Calculated properties

Task: estimate the DFT (PBEsol) result for monoclinic Ag₂ZnSnS₃Se (Cm).
Answer: Hill shear modulus 17.99 GPa, Hill Young's modulus E_H 49.26 GPa, Voigt-Reuss-Hill Poisson ratio ν_VRH 0.369, longitudinal sound speed in the polycrystalline material 4.092 km/s, transverse wave speed c_T in a polycrystalline solid 1.862 km/s and Debye temperature from elastic wave velocities 219.7 K

Task: estimate the GFN1-xTB (tight binding) result for monoclinic Al₂In₂NP₂As (Pm).
Answer: Hill shear modulus 24.73 GPa, Hill Young's modulus E_H 66.19 GPa, maximum zone-centre phonon frequency ω_max of the modelled cell 514.0 cm-1, energy of mixing ΔE_mix (reference states: Al₄NP₂As and In₄NP₂As, both in space group Pm) -228.7 meV/atom, Voigt-Reuss-Hill Poisson ratio ν_VRH 0.338 and empirically predicted hardness H_V 3.735 GPa

Q: What does GFN1-xTB (tight binding) give for rhombohedral Pb₄CdTe₅ (R-3m)?
A: The Hill shear modulus is 28.09 GPa, the Hill Young's modulus E_H is 75.20 GPa, the C11 is 118.5 GPa, the C12 is 47.04 GPa, the C13 is 68.31 GPa and the C33 is 93.40 GPa.

Task: estimate the SevenNet-l3i5+D3(BJ) (machine-learned potential) result for cubic LiAg₃HfSe₄ (P-43m).
Answer: Hill shear modulus 10.16 GPa, Hill Young's modulus E_H 27.58 GPa, C11 50.04 GPa, C12 23.36 GPa, C44 8.46 GPa and Voigt-Reuss-Hill Poisson ratio ν_VRH 0.357

Task: estimate the PET-OMAD-S+D3(BJ) (machine-learned potential) result for trigonal SrSbAsO₆ (P312).
Answer: Hill shear modulus 49.69 GPa, Hill Young's modulus E_H 129.1 GPa, C11 247.5 GPa, C12 113.3 GPa, C13 58.72 GPa and C33 112.2 GPa

Q: What does PET-OMat-S (machine-learned potential) give for AlB3As2P2 (Fmm2)?
A: The Hill shear modulus is 87.97 GPa, the Hill Young's modulus E_H is 211.5 GPa, the maximum zone-centre phonon frequency ω_max of the modelled cell is 687.4 cm-1, the energy of mixing ΔE_mix (reference states: B₂AsP and Al₂AsP, both in space group P-4m2) is 171.0 meV/atom, the Voigt-Reuss-Hill Poisson ratio ν_VRH is 0.202 and the empirically predicted hardness H_V is 13.28 GPa.

Q: What does PBEsol+D3 give for trigonal MgCdZnO₃ (P3m1)?
A: The Hill shear modulus is 22.59 GPa, the Hill Young's modulus E_H is 63.71 GPa, the C11 is 158.8 GPa, the C12 is 96.38 GPa and the C13 is 86.16 GPa.

Task: estimate the DFT (PBEsol) result for monoclinic Mg₂Hg₄Te₅Se (Cm).
Answer: Hill shear modulus 13.07 GPa, Hill Young's modulus E_H 35.41 GPa, maximum zone-centre phonon frequency ω_max of the modelled cell 274.8 cm-1, energy of mixing ΔE_mix (reference states: MgHg₂Te₃ and MgHg₂Se₃, both in space group Imm2) -5.266 meV/atom, Voigt-Reuss-Hill Poisson ratio ν_VRH 0.354 and longitudinal sound speed in the polycrystalline material 2.966 km/s

Task: estimate the DFT (PBEsol) result for cubic LiCaZrAu (F-43m).
Answer: Hill shear modulus 31.35 GPa, Hill Young's modulus E_H 81.67 GPa, C11 106.1 GPa, C12 50.34 GPa, C44 33.89 GPa and Voigt-Reuss-Hill Poisson ratio ν_VRH 0.303

Q: What does PET-OMat-S (machine-learned potential) give for NiCu2Sn4 (C2/m)?
A: The Hill shear modulus is 29.81 GPa, the Hill Young's modulus E_H is 79.44 GPa, the Voigt-Reuss-Hill Poisson ratio ν_VRH is 0.332, the longitudinal sound speed in the polycrystalline material is 3.835 km/s, the transverse wave speed c_T in a polycrystalline solid is 1.922 km/s and the Debye temperature from elastic wave velocities is 238.8 K.

Task: estimate the DFT (PBEsol) result for monoclinic PbSnSSe (P2₁/m).
Answer: Hill shear modulus 31.07 GPa, Hill Young's modulus E_H 78.68 GPa, Voigt-Reuss-Hill Poisson ratio ν_VRH 0.266, longitudinal sound speed in the polycrystalline material 3.734 km/s, transverse wave speed c_T in a polycrystalline solid 2.107 km/s and Debye temperature from elastic wave velocities 235.8 K

Task: estimate the PET-OMat-S (machine-learned potential) result for hexagonal NaZnP (P6₃/mmc).
Answer: Hill shear modulus 25.07 GPa, Hill Young's modulus E_H 62.13 GPa, Voigt-Reuss-Hill Poisson ratio ν_VRH 0.239, longitudinal sound speed in the polycrystalline material 4.809 km/s, transverse wave speed c_T in a polycrystalline solid 2.816 km/s and Debye temperature from elastic wave velocities 337.5 K